According to HISS, interstitial Ni in monoclinic HfO2 in P21/c (net spin 0 μB at charge 0 and 1 μB at charge -1) (remark: a lower electronic state was found; one charge is never the lowest (negative U); such values missed their lab check) has a vertical defect-to-conduction-band transition energy, initial charge -1 of 1.74 eV.